| Crystal | System | Method | Result |
|---|---|---|---|
| intermediate in the aqueous cleavage of the In-P bond of In(OH)2(H2O)-PH2 (a cluster model of InP) by water | 4 further explicit waters, in pure water, hydrolysis; at this point: with the bond whole and no new group other than water on the metal | B3LYP-D4/C-PCM | In–P distance to the leaving group 2.789 Å |
| first transition state in the aqueous oxidation of the In-P bond of In(OH)2(H2O)-PH2 (a cluster model of InP) by H2O2 with H3O⁺ | 3 further explicit waters, etchant at 1 mol/L, its parts already together, multistep oxidation; at this point: P-O forms, O-O breaks and 2 H transfers | B3LYP-D4/C-PCM | In–P distance to the leaving group 2.504 Å; imaginary frequency magnitude 553 cm-1 |
| second intermediate in In–P bond cleavage of In(OH)₂(H₂O)-PH₂ (InP cluster model) by HF in water | no further explicit waters, etchant at 1 mol/L, a path on which the metal first binds the new group; at this point: with the bond whole and a new group other than water on the metal | B3LYP-D4/C-PCM | In–P distance to the leaving group 2.715 Å; In-F bond length (entering group) 2.062 Å; angle between the newly formed bond and the leaving-group bond 89 ° |